Computed values

| formula | symmetry | case | method | remark | result |
|---|---|---|---|---|---|
| rhombohedral BiSbSe₂Te | R3m, no. 160 | 2D sheet, 1 ML | PBE+D3(BJ) | - | average nearest-neighbor distance 2.899 Å; separation of the outermost nuclei along the surface normal 7.260 Å; cell parameter a 4.138 Å |
| rock-salt LuBi | - | (001)-oriented surface, 6.1 Å thick layer | DFT-PBEsol | - | average nearest-neighbor distance 3.067 Å; slab thickness between the outermost nuclei 3.591 Å; shortest interatomic distance 3.067 Å |
| rutile ZnF2 | P42/mnm | (110) surface, 13.3 Å film | DFT-PBEsol | - | average nearest-neighbor distance 1.991 Å; slab thickness between the outermost nuclei 12.74 Å; shortest interatomic distance 1.932 Å |
| tetragonal LaCuOS | P4/nmm, no. 129 | (100)-oriented surface, 5.9 Å thick layer | DFT (r2SCAN) | - | average nearest-neighbor distance 2.258 Å; slab thickness between the outermost nuclei 4.303 Å; shortest interatomic distance 2.205 Å |
| Ni2CuSn | Ama2 | (100) surface, 8.5 Å film | DFT-PBEsol | - | average nearest-neighbor distance 2.520 Å; slab thickness between the outermost nuclei 6.767 Å; shortest interatomic distance 2.472 Å |
| InGaAlSb3 | Imm2 | (100) surface, 4.4 Å film | DFT-PBEsol | - | average nearest-neighbor distance 2.648 Å; slab thickness between the outermost nuclei 2.957 Å; shortest interatomic distance 2.606 Å |
| rhombohedral InGaSSe | R3m, no. 160 | 2D sheet, 3L | PBE+D3(BJ) | - | average nearest-neighbor distance 2.511 Å; separation of the outermost nuclei along the surface normal 21.17 Å; average layer spacing d_avg 8.062 Å |
| rhombohedral Pd-Ni compound PdNi | R-3m, no. 166 | (10-10)-oriented surface, 5.4 Å thick layer | DFT-PBEsol | - | average nearest-neighbor distance 2.478 Å; slab thickness between the outermost nuclei 4.601 Å; shortest interatomic distance 2.390 Å |
| orthorhombic vanadium boride V₂B₃ | Cmcm, no. 63 | (001)-oriented surface, 10.4 Å thick layer | DFT-PBE | - | average nearest-neighbor distance 1.929 Å; slab thickness between the outermost nuclei 8.969 Å; shortest interatomic distance 1.696 Å |
| monoclinic cadmium tin oxide CdSn₂O₃ | C2/m, no. 12 | (100)-oriented surface, 4.6 Å thick layer | DFT-PBE | - | average nearest-neighbor distance 2.108 Å; slab thickness between the outermost nuclei 3.087 Å; shortest interatomic distance 2.014 Å |
| zinc-blende FeN | - | (110)-oriented surface, 10.3 Å thick layer | DFT-PBEsol | doubtful | average nearest-neighbor distance 1.775 Å; slab thickness between the outermost nuclei 8.988 Å; shortest interatomic distance 1.733 Å |
| hexagonal Lu-Al compound LuAl₃ | P6₃/mmc, no. 194 | (0001)-oriented surface, 9.2 Å thick layer | DFT (r2SCAN) | - | average nearest-neighbor distance 2.820 Å; slab thickness between the outermost nuclei 6.982 Å; shortest interatomic distance 2.710 Å |
| B2 NiAl | Pm-3m | (110) surface, 10.1 Å film | DFT-PBEsol | - | average nearest-neighbor distance 2.441 Å; slab thickness between the outermost nuclei 8.256 Å; shortest interatomic distance 2.393 Å |
| InGaPSb | R3m | (11-20) surface, 4.2 Å film | DFT-PBEsol | - | average nearest-neighbor distance 2.431 Å; slab thickness between the outermost nuclei 2.883 Å; shortest interatomic distance 2.318 Å |
| rhombohedral ordered In₀.₅Ga₀.₅As | R3m, no. 160 | (11-20)-oriented surface, 4.2 Å thick layer | DFT-PBE | - | average nearest-neighbor distance 2.505 Å; slab thickness between the outermost nuclei 2.892 Å; shortest interatomic distance 2.427 Å |
| monoclinic platinum nickel germanide PtNiGe₂ | P2₁/m, no. 11 | (010)-oriented surface, 5.4 Å thick layer | DFT-PBEsol | - | average nearest-neighbor distance 2.357 Å; slab thickness between the outermost nuclei 3.570 Å; shortest interatomic distance 2.295 Å |